Simulation summary

Within r2SCAN, TbPtSn (space group #189) is found to have a unscreened plasma energy of free electrons of 2.88 eV, a least unscreened plasma energy over polarisations of 2.25 eV, a lowest plasmon of 14.73 eV, a sunlight absorbed by an opaque piece of 49 %, a daylight through a 10 nm film of 24 % and a width of hyperbolic range of 0.00 eV.

BaAg7Al5 (space group #44) was studied in r2SCAN, where its volume equals 19 Å³ per atom.

Within r2SCAN+rVV10, ScInTe2 (space group #166) is found to have a shear modulus of 24.4 GPa, a Young's modulus of 60.0 GPa, a Poisson ratio of 0.23, a density of 5.72 g/cm³, a hydrostatic bulk modulus of 36.6 GPa and a universal anisotropy index of 1.3.

YPdGa2 (space group #63) was studied in r2SCAN, where its nearest neighbours (Ga–Ga) equals 2.57 Å, its nearest neighbours (Pd–Ga) equals 2.65 Å and its nearest neighbours (Y–Pd) equals 2.93 Å.

Within r2SCAN+rVV10, RbSeS2 (space group #1) is found to have an energy above hull of 61 meV/atom, a cohesive energy of 3.00 eV/atom and a density of 3.20 g/cm³.

CrCmS3 (space group #62) was studied in r2SCAN, where its energy of formation equals -1.7 eV per atom.

LaGaSe3 (space group C2/m) was studied in r2SCAN+rVV10, where its bulk over shear modulus equals 2.11, its longitudinal sound speed equals 3.98 km/s, its transverse sound speed equals 2.15 km/s, its mean sound speed equals 2.40 km/s, its Debye temperature equals 240 K and its minimum lattice thermal conductivity equals 0.52 W/(m K).

CsAgLaBr5 (space group #15) was studied in r2SCAN+rVV10, where its band centre from the valence band top (filled shells, La 4f) equals -1.34 eV, its electrons per atom (filled shells, Br 4p) equals 5.5 and its band centre from the valence band top (filled shells, Br 4p) equals -1.77 eV.

Na2TlNpS4 (space group #10) was studied in r2SCAN, where its volume equals 24 Å³ per atom.

Within r2SCAN+U shifted to the HSE06 gap, La3MnO6 (space group #36) is found to have a refractive index at long wavelengths of 2.02, an electronic permittivity of 4.09, a refractive index at 589 nm of 2.12, a birefringence at long wavelengths of 0.055, a birefringence at 589 nm of 0.037 and an onset of direct absorption at 1 per μm of 2.28 eV.

CaAg2S2 (space group #164) was studied in r2SCAN, where its gap slope with pressure equals 25.1 meV/GPa, its calculated gap slope with log volume equals -1.65 eV, its calculated least direct gap slope with log volume equals -1.40 eV and its hydrostatic bulk modulus equals 66.0 GPa.

Within r2SCAN, C8H8FNO (space group #9) is found to have a r2SCAN gap without the coupling of 3.27 eV.